First-principles data

When Cs2KMoBr4Cl2 (I4/mmm) is calculated with r²SCAN (remark: doubtful: the cell and its end members may not have kept one structure), the energy of mixing from Cs2KMoBr6 and Cs2KMoCl6 in the Fm-3m structure is 2.495 meV/atom.